First-principles data

Bi$_3$B$_4$Br$_5$ [P1, No. 1] by r²SCAN+rVV10 -> E$_f$ -0.42 eV atom⁻¹
Cs$_2$Sc$_5$S$_6$ [R-3m, No. 166] by r²SCAN+rVV10 -> E$_f$ -1.90 eV atom⁻¹
Ca$_2$YCuS$_4$ [Pnma, No. 62] by DFT (r2SCAN) -> E$_f$ -1.99 eV atom⁻¹
CeSmN$_2$ [I4$_1$/amd, No. 141] by DFT (r2SCAN) -> E$_f$ -1.73 eV atom⁻¹